Q: What does B2GP-PLYP-D3(BJ)//ωB97X-D3(BJ) give for dissociative electron capture by gaseous GeCl3(OSiH3) to give GeCl2(OSiH3)⁻ and atomic chlorine (remark: not checked against measurements)?
A: The thermochemical threshold energy at 0 K is 0.18 eV.

Q: What does optB88-vdW//rev-vdW-DF2 give for the reaction MoCp(CO)2(NO)* → Mo(CO)2(NO)* + (Cp)* on Mo(110) (remark: this method puts whole depositions too far uphill)?
A: The reaction energy (each species adsorbed separately) is 0.31 eV.

Task: estimate the r²SCAN+rVV10 on rev-vdW-DF2 geometries result for an ordered monolayer of the aminosilane C22H49NSi (O-H* + R-SiMe2(NMe2) → O-SiMe2R* + HNMe2, R = octadecyl) on silanol-terminated alpha-quartz SiO2(0001) (9.7 OH nm⁻², all geminal) (grafting density 2.44 molecules/nm², 2 per simulation cell) (remark: not checked against measurements).
Answer: reaction energy per molecule (from the uncoated surface and the gas, negative if favourable) -1.78 eV

Task: estimate the rev-vdW-DF2//r²SCAN+rVV10 result for H2S adsorbed on chlorinated α-Al2O3(0001), with 5.1 terminal Cl and 5.1 bridging OH per nm² (molecularly adsorbed at 0.73 per nm²) (remark: not checked against measurements).
Answer: adsorption energy (negative if bound) -0.36 eV

Task: estimate the RPBE + a wind-force scattering model result for the vacancy-mediated Zr self-diffusion jump in AlZr (#63) (d = 4.08 Å, Δ(x, y, z) = (0, 0.32, 0.5) in fractional coordinates) (remark: the same calculation in r2SCAN missed its lab check; its sign is often wrong in transition metals).
Answer: electron-wind coefficient K, the wind's effective charge times the resistivity (negative if pushed along the electron flow) (current along the jump) -199 μΩ cm

Q: What does vdW-DF2 give for CHF3 adsorbed on bare cubic TaN(100), distorted (coverage 0.65 per nm², intact) (remark: the thin slab distorts; the surface is metastable, as it has a lower form)?
A: The shortest bond from adsorbate F to surface Ta is 2.62 Å.

Task: estimate the DLPNO-CCSD(T)/CBS//B3LYP-D4 plus ωB97M-V/SMD solvation result for the aqueous-phase scission of the Si-C linkage by F⁻ in the SiF3-CH3 cluster representing a low-κ organosilicate dielectric (explicit solvation by 3 further H2O, 1 mol dm⁻³ etchant, by an associative mechanism) (remark: this method missed its lab check).
Answer: Gibbs energy of the reactant complex relative to the separated reactants (25 °C) 37.5 kJ/mol, Gibbs energy of the first transition state relative to the separated reactants (Si-F forms and Si-O forms, 25 °C) 98.1 kJ/mol, Gibbs energy of the intermediate relative to the separated reactants (adduct, 25 °C) 26.1 kJ/mol, Gibbs energy of the second transition state relative to the separated reactants (Si-C breaks and H transfer, 25 °C) 133.6 kJ/mol and Gibbs energy of the product complex relative to the separated reactants (25 °C) -104.8 kJ/mol

Task: estimate the ωB97X-D3(BJ) result for gaseous SeMeCl (name: chloro(methyl)selenium).
Answer: Hirshfeld charge on the Se atom 0.09 e, Hirshfeld charge on the methyl ligand 0.03 e and Hirshfeld charge on the Cl atom -0.11 e

Task: estimate the LDA result for polar orthorhombic (Pca21) Hf0.5Zr0.5O2 with Sc on 12.5% of the cation sites and compensating vacancies on 3.12% of the O sites (stress-free, one quasi-random Hf14Zr14Sc4O62 cell) (remark: not checked against measurements).
Answer: computed band gap (counting any defect levels) 3.69 eV

Task: estimate the rev-vdW-DF2 result for Ti(N(CH3)2)N adsorbed on N/Ti-terminated TiN(100) (remark: this method missed its lab check).
Answer: formation energy (against Ti(s), CH4(g), NH3(g) and H2(g)) 1.00 eV

Q: What does PBEsol + Landauer transport give for the fcc Ir(111) / Al-terminated θ-CuAl2(110) junction (ordered bottom → top, 3:1 lateral supercell, strained ≤2%, close-packed directions in parallel) (remark: the same calculation in r2SCAN missed its lab check on sharp joins of pure metals; an idealized interface)?
A: The specific resistance is 1.59 fΩ m², the mean electron reflection probability (incident from the lower Ir) is 77.8 %, the mean electron reflection probability (incident from the upper CuAl2) is 54.4 % and the Landauer conductance per area is 0.4166 ×10¹⁵ S/m².

Q: What does HSE06 give for O-site C (C(O)) in HfO2 (hafnium oxide) (#29) (global-minimum configuration found for each charge state) (remark: not checked against measurements)?
A: The lowest principal value of the elastic dipole (positive if it expands the crystal) (charge -2, Fermi level at the valence band top) is 5.4 eV, the middle principal value of the elastic dipole (positive if it expands the crystal) (charge -2, Fermi level at the valence band top) is 14.4 eV and the highest principal value of the elastic dipole (positive if it expands the crystal) (charge -2, Fermi level at the valence band top) is 15.4 eV.

Q: What does ωB97M-V without VV10//ωB97X-D3(BJ) give for gaseous SiF3(OEt) (name: ethoxytrifluorosilane)?
A: The dipole moment is 2.68 D.

Task: estimate the r2SCAN result for Te_Si at the extrinsic Frank partial in Si (silicon) (#227) (Burgers vector 1/3⟨111⟩, line along ⟨110⟩, fault plane (111), core structure: 5/7 ring, with every atom fourfold, one defect per 15.4 Å of line) (remark: this method missed its lab check).
Answer: binding energy to the dislocation (positive if they attract, Fermi level at mid-gap, charge +1 at the core and +2 in the bulk) 1.07 eV, binding energy to the dislocation (positive if they attract, charge +2) 0.71 eV, binding energy to the dislocation (positive if they attract, charge +1) 1.11 eV and binding energy to the dislocation (positive if they attract, charge 0) 1.42 eV

Task: estimate the CCSD(T)//PBE0-D3(BJ) result for the gas-phase reaction SiH3N(C(CH3)(NCH(CH3)2))(CH(CH3)2) → CH3CH(CH3)NC(CH3)NC(CH3)CH3 + SiH4 (remark: not checked against measurements).
Answer: reaction enthalpy at 298 K 127.9 kJ/mol

Q: What does PBEsol on r²SCAN+rVV10 geometries give for a metal-ferroelectric-metal stack of (001)-oriented P4mm BaTiO3 and Au(001) electrodes at zero bias (17 cation planes thick, ending in BaO, fcc Au strained to fit the film, abrupt single-domain model) (remark: the same calculation in r2SCAN+rVV10 missed its lab check; includes any change in the interface's bonding)?
A: The change in the electron barrier on polarization switching (pointing away from the electrode minus toward it) is 0.43 eV.